| formula | symmetry | theory | calculated minimum direct band gap [eV] |
|---|---|---|---|
| LiF2 | P-1, No. 2 | HSEsol | 4.393 |